Simulation summary

SrAgTe2S4 (space group I-42m) | r²SCAN | real part of the dielectric function at 633 nm: -5.5 | ε″(633 nm): 10